Simulation summary

transition-state theory on ωB97M-V//r2SCAN+rVV10 predicts that the reaction C2F3O2* + H2O → CF3COOH + OH* at a full inhibitor layer of CF3COOH (bound by CF3COOH + OH* → C2O2F3* + H2O; 3.4 per nm²) on amorphous SiO2 with 4.1 OH per nm² (1.45 nm² cell, gas at 10 Pa) (remark: r2SCAN+rVV10 missed its lab check on layers' densities and losses; one patch of a glass that a learned potential made; the slab has a lower form; with estimated vibrations) has an EA (Arrhenius) for volatile product desorption at 250 °C of 0.70 eV and a decadic logarithm of the rate constant for release of the gaseous product from the surface in s⁻¹ at 250 °C of 10.5.
transition-state theory on r2SCAN+rVV10 predicts that the reaction Mo(CO)6 → Mo(CO)5* + CO on pristine amorphous HfO2 (in-plane cell area 1.19 nm², pressure of the gas 10 Pa) (remark: one patch of a glass that a learned potential made) has an EA (Arrhenius) for volatile product desorption at 250 °C of 0.17 eV, a log10 A (s⁻¹) for desorption of the gaseous product at 250 °C of 14.4 and a decadic logarithm of the rate constant for release of the gaseous product from the surface in s⁻¹ at 250 °C of 12.8.
transition-state theory on optB88-vdW//r2SCAN+rVV10 predicts that the reaction NH2* + ethanedithiol → C2H5S2* + NH3 (ethanedithiol = 1,2-ethanedithiol) on amorphous Si3N4 with 4.3 NH2 and 4.3 NH per nm² (1.16 nm² cell, gas at 10 Pa) (remark: not checked against measurements; its edge-sharing tetrahedra may be unusually reactive; one patch of a glass that a learned potential made; the slab has a lower form) has an EA (Arrhenius) for volatile product desorption at 250 °C of 0.43 eV and a decadic logarithm of the rate constant for release of the gaseous product from the surface in s⁻¹ at 250 °C of 10.6.